First-principles data

## Hg6 Mg1 S7 [R3m, rhombohedral]
PBEsol results
V/N: 25.1 A^3/atom

## Ga1 In5 P4 Sb2 [Pmm2, orthorhombic], (010) biaxial strain, ε = -1.6%
BEEF-vdW results
V/N: 28.3 A^3/atom

## Mo1 Nb2 Se8 [C2/m, monoclinic]
r2SCAN results
V/N: 29.6 A^3/atom

## La2Co2NiPt [Pmma], Pmma order with 0% unlike pairs
PET-OMat-S (machine-learned potential) results
V/N: 20.3 A^3/atom

## V1 W3 [Immm, orthorhombic]
PBEsol results
V/N: 15.0 A^3/atom

## Hf2 Ni1 Sb1 Ti4 [Pm, monoclinic]
r2SCAN results
V/N: 17.6 A^3/atom

## Sc2GaAlN4 [I-4], -1.5% uniaxial strain along [110]
PBEsol results
V/N: 12.4 A^3/atom

## Ge1 W2 [P-31m, trigonal]
PBEsol results
V/N: 18.2 A^3/atom